Task: estimate the MACE-MPA-0 (machine-learned potential) result for TiTaGaC (P-3m1).
Answer: wavenumber of the lowest-lying optical phonon at the Brillouin zone centre (negative if imaginary) 73.54 1/cm

Q: What does r²SCAN give for Sc2NiAl8 (P4/mmm)?
A: The D(E) averaged from about 0.4 eV below to about 0.4 eV above EF is 0.293 states/eV per atom.

Task: estimate the WC result for orthorhombic Ga₃BP₃Sb (Amm2) (at the lattice parameters of Al₃BP₃Sb).
Answer: calculated Eg^dir 0.738 eV

Q: What does r2SCAN+D3(BJ) give for CaZnOS (P63mc) (+0.75% uniaxial strain along [11-20])?
A: The wavenumber of the lowest-lying optical phonon at the Brillouin zone centre (negative if imaginary) is 72.47 1/cm, the one-third of the trace of the high-frequency dielectric tensor is 4.455 and the orientationally averaged refractive index in the long-wavelength limit is 2.111.